DD-PBE0 on HSE06 geometries gives P on Si's site next to interstitial H in α-quartz SiO2 in P3221 (charge -1, spin 1/2, about C1 symmetry, nucleus: H with 1 P at 1.44 Å, part of the defect, 1.44 Å from the atom with the most spin) (remark: this charge is never the stable one) an isotropic ¹H HFCC a$_{iso}$ of 179 MHz, a ¹H dipolar hyperfine coupling T (A∥ = a$_{iso}$ + 2T) of 4.83 MHz and an atomic spin population (Voronoi partitioning) of 0.131 electrons.